Calculations on a nickel interstitial (Ni_i) in cubic ordered In0.75Al0.25As (P-43m) (an ordered alloy) with r²SCAN+rVV10 yield a Bader charge of the Ni atom in charge state +1 of 0.09 e and a Bader charge of the Ni atom in charge state 0 of -0.16 e.
Calculations on a nickel interstitial (Ni_i) in hexagonal cadmium selenide with r²SCAN+rVV10 yield a Bader charge of the Ni atom in charge state +2 of 0.63 e, a Bader charge of the Ni atom in charge state +1 of 0.36 e and a Bader charge of the Ni atom in charge state 0 of 0.10 e.
With r²SCAN+rVV10, we obtain for a top Ni atom (originally bonded to 5 Cl) carrying 2 PEt3 on NiCl2(10-14) (1.44 nm² cell) (remark: another spin state is close in energy) a Ni Bader charge of 0.57 e, a total ligand charge from Bader analysis of 0.72 e, an outward displacement Δz of the nickel atom of 3.10 Å, a shortest bond length between the Ni atom and the surface of 2.18 Å and a remaining back-bond count of the Ni atom to the surface of 1.
Calculations on a nickel-on-boron substitution (Ni_B) in zinc-blende boron phosphide (F-43m) with r2SCAN (remark: this charge state isn't settled) yield a Bader charge of the Ni atom in charge state -1 of -0.07 e.
With r2SCAN, we obtain for a nickel interstitial (Ni_i) in anatase titanium dioxide (I4_1/amd) (remark: this charge state isn't settled) a Bader charge of the Ni atom in charge state +2 of 1.06 e.
Calculations on a nickel interstitial (Ni_i) in h-boron nitride with r²SCAN+rVV10 yield a Bader charge of the Ni atom in charge state +2 of 1.05 e, a Bader charge of the Ni atom in charge state +1 of 0.70 e, a Bader charge of the Ni atom in charge state 0 of 0.30 e and a Bader charge of the Ni atom in charge state -2 of -0.22 e.
With r2SCAN, we obtain for a nickel-on-germanium substitution (Ni_Ge) in tetragonal ordered Ge0.25Si0.75 (P-4m2) (an ordered alloy) (remark: may be far off, from a poor partition) a Bader charge of the Ni atom in charge state -1 of -0.65 e.
With r²SCAN+rVV10, we obtain for a top Ni atom (originally bonded to 5 F) carrying 1 CH3 (the surface has 1 F fewer) on NiF2(110) (1.20 nm² cell) a Ni Bader charge of 1.33 e, a total ligand charge from Bader analysis of -0.38 e, an outward displacement Δz of the nickel atom of 0.03 Å, a shortest bond length between the Ni atom and the surface of 1.96 Å and a remaining back-bond count of the Ni atom to the surface of 4.
Calculations on a nickel-on-tantalum substitution (Ni_Ta) in orthorhombic tantalum(V) nitride (Cmcm) (on the 8f site with 6 N neighbours at a mean 2.09 Å) with r2SCAN yield a Bader charge of the Ni atom in charge state -1 of 1.25 e, a Bader charge of the Ni atom in charge state -2 of 1.20 e and a Bader charge of the Ni atom in charge state -3 of 1.15 e.
Calculations on a nickel interstitial (Ni_i) in monoclinic ordered In0.125Al0.875N (Cm) (an ordered alloy) with r2SCAN yield a Bader charge of the Ni atom in charge state +2 of 0.80 e, a Bader charge of the Ni atom in charge state +1 of 0.28 e and a Bader charge of the Ni atom in charge state 0 of -0.40 e.
Calculations on a nickel interstitial (Ni_i) in zinc-blende gallium arsenide with r2SCAN yield a Bader charge of the Ni atom in charge state +1 of 0.11 e and a Bader charge of the Ni atom in charge state 0 of -0.04 e.
With r2SCAN, we obtain for a nickel interstitial (Ni_i) in tetragonal hafnium oxide (remark: this charge state isn't settled) a Bader charge of the Ni atom in charge state +4 of 1.46 e.